| crystal | space group | measured | method | formation energy [eV/atom] |
|---|---|---|---|---|
| NbZrCN | R3m | - | r2SCAN meta-GGA | -1.26 |
| rhombohedral Ti$_{3}$WC$_{4}$ | R$\bar{3}$m | - | DFT (PBEsol) | -0.73 |
| orthorhombic hafnium(IV) oxide | Pca2$_{1}$ | HfO2 (phase not stated): formation enthalpy -271 kcal/mol (298 K) | DFT-LDA | -4.02 |
| Ru2CuAl | Pmmm | - | LAK | -0.12 |